Computed values

According to rev-vdW-DF2, GaPdMg (No. 107) (remark: doubtful: it includes the strain energy of another functional's geometry) has an E_form of -0.56 eV atom⁻¹.

According to BEEF-vdW, the (10-11) surface of BaMg2P2O8 (P-3) (12.0 Å film) (remark: doubtful: it includes the strain energy of another functional's geometry) has a surface energy of 0.50 J/m².

According to DFT-r2SCAN, B_C (next to 3 Mo and 3 Ti) in Mo3TiC2N2 (No. 156) (1 out of 8) has an energy of substitution of 0.85 eV.

At the DFT-r2SCAN level, As_i (q = 0) in Al3Ga3As2Sb4 (No. 25) (periodic cell with 24 atoms) shows a largest host-atom relaxation distance of 1.313 angstrom.

According to DFT-r2SCAN, Ir6Zr2HfSc3 (No. 65) has an E_form of -1.02 eV atom⁻¹.

According to DFT (LDA), V_Ge (q = 0) (site 1 of 2) in ordered Ge0.125Si0.875 (No. 160) (48-atom simulation cell, Ge-rich chemical potentials) (remark: doubtful: it includes the strain energy of another functional's geometry) has a formation energy E_f of 3.68 eV.

At the OFR2 level, a SnPd5(100) slab (No. 12) (16.5 Å slab) shows a vacuum work function of 4.54 eV.

At the DFT-r2SCAN level, Al4As3P (Pm-3m) shows a ΔE_mix vs. Fm-3m AlAs and Fm-3m AlP of 13.27 meV per atom.

At the DFT-HSE06 level, a WZn2O4(001) slab (No. 15) (8.7 Å slab) (remark: doubtful: the cells may differ in a second way, such as a distortion that only some of them made, so their differences needn't come from the stated change) shows an ionization potential of 5.56 eV.

According to PET-OMat-S (machine-learned potential), Pb_Sb in RhZr6Sb2 (No. 157) (1 out of 6) has an energy of substitution of 1.23 eV.

According to DFT-r2SCAN, Bi_V in 211 MAX phase vanadium aluminum carbide (1 out of 16) has an energy of substitution of 6.67 eV.

At the HISS level, a ZnSc6Se5(010) slab (No. 12) (11.4 Å slab) shows a vacuum work function of 2.74 eV.

At the HSEsol level, Ni_Ag in AgPdSrBa (No. 216) (1 out of 8) shows a DOS near EF (about ±0.4 eV) of 0.428 states/eV per atom.

At the DFT-PBEsol level, a two-dimensional (2D) nanosheet of AlNaP2Se6 shows an ionization potential of 6.15 eV.

At the r2SCAN+D3(BJ) level, the (10-10) surface of dititanium nitride (Ti2N) (No. 162) (11.8 Å slab) shows a vacuum work function of 3.18 eV.

At the HISS level, Cu5Ag (No. 65) shows a DOS near EF (about ±0.2 eV) of 0.228 states/eV per atom.

At the HSE12s level, the (10-10) surface of FeCo5 (P-3m1) (13.6 Å film) (remark: doubtful: the cells may differ in a second way, such as a distortion that only some of them made, so their differences needn't come from the stated change) shows a vacuum work function of 4.90 eV.

At the r2SCAN+rVV10 level, V_Sn (q = 0) (4-fold site) in Sn3In3Au3Pd (No. 156) (periodic cell with 30 atoms) (remark: doubtful) shows a DOS near EF (about ±0.4 eV) of 0.353 states/eV per atom.

At the DFT-HSE06 level, a neutral Ta-on-Ti antisite (next to 8 Al and 4 Ti) in Ti4TaAl5 (P2/m) (30-atom cell) shows a DOS near EF (about ±0.4 eV) of 0.493 states/eV per atom.

According to HSE03, the (010) surface of CsVCl6 (C2/m) (13.8 Å film) has a computed energy gap of 1.74 eV.

According to DFT-r2SCAN, Ga2Rh2Sr (No. 139) has an E_form of -0.76 eV atom⁻¹.

At the PBEsol+D3 level, an ordered Rb0.5K0.5Cl(110) slab (No. 225) (10.8 Å slab) shows an ionization potential of 5.36 eV.

According to DFT-PBEsol, the (11-20) surface of Ti4InBiN2 (P-6m2) (8.0 Å film) has a computed energy gap of 0.00 eV.

According to DFT (LDA), Cl_O in Sr3BaSb2O (No. 107) (1 out of 5) (remark: doubtful: it includes the strain energy of another functional's geometry) has an energy of substitution of 3.19 eV.

At the DFT-HSE06 level, Sn_Ti in B2 RuTi (1 out of 16) shows a DOS near EF (about ±0.4 eV) of 0.122 states/eV per atom.

According to DFT-r2SCAN, Sn_Bi (6-fold site) in pilsenite (Bi4Te3) (1 out of 16) has a cell parameter a of 4.447 angstrom, a c lattice constant of 43.79 angstrom, a doped-site bond distance d_avg, averaged over the 6 nearest neighbours of 3.179 angstrom and a ΔV_atom/V_atom of -0.633 %.

At the DFT-HSE06 level, an YSbS3(010) slab (No. 11) (8.1 Å slab) shows a computed energy gap of 2.30 eV.

At the r2SCAN+rVV10 level, Cd substituting for In in InAl4P2As3 (I-4m2) (1 in 5) (remark: doubtful: the moment doesn't fit the electron count, so bands are partly filled on this k-mesh) shows a cell spin magnetic moment of 0.630 Bohr magnetons and a largest local spin magnetic moment μ_spin of 0.045 Bohr magnetons.

According to r2SCAN+rVV10, the (001) surface of NiNbO4 (C2/m) (12.2 Å film) has a DOS near EF (about ±0.2 eV) of 0.127 states/eV per atom, a spin polarization ratio near the Fermi energy of 94.31 % and a largest local spin magnetic moment μ_spin of 1.190 Bohr magnetons.

According to vdW-DF3-opt2, GaLiAs2O7 (No. 5) has a computed widest band gap in the vicinity of the Fermi level of 3.068 eV and a computed occupied-unoccupied gap of 3.068 eV.

According to rVV10, a two-dimensional (2D) nanosheet of CoTeBr (No. 12) (3L) has a cleavage energy of 0.42 J/m².

At the r2SCAN+SOC level, the (110) surface of Nb5Se4 (I4/m) (13.9 Å film) shows a DOS near EF (about ±0.2 eV) of 0.437 states/eV per atom.